Computed values

[r2SCAN] La2Rh3Ge (R-3m): nearest neighbours (Rh–Ge) = 2.60 Å, nearest neighbours (La–Rh) = 2.93 Å
[r2SCAN] SrCu7Zn5 (Imm2, #44): width of hyperbolic range = 0.00 eV, mean interband ε2 from 800 to 2500 nm = 52